Computed values

| crystal | symmetry | case | method | remark | result |
|---|---|---|---|---|---|
| Al<sub>4</sub>AsPSb<sub>2</sub> | #160 | [1-100], [11-20] shear strain component = +2.4% | r2SCAN+rVV10 | - | calculated band gap E<sub>g</sub> 0.65 eV |
| MoPtO4 | I41md | - | HSE | doubtful | calculated E<sub>g</sub> (direct) 0.986 eV |